First-principles data

- 4H-SiC, Ba on the Si site (BaSi), 4H polytype, quasicubic silicon site, -2 charge state, defect density 1 × 10²⁰ cm⁻³, without phonon-electron scattering, orientational average: HSE06 (partly with r2SCAN force constants) + T-matrix and Boltzmann transport (remark: the same calculation in r2SCAN missed its lab check on dopants that give free carriers; the defect's scattering is probably a little low; from a small supercell, whose images affect the defect strongly) κL at 200 K 172 W/(m·K), κL at 400 K 105 W/(m·K), κL at 600 K 80.1 W/(m·K)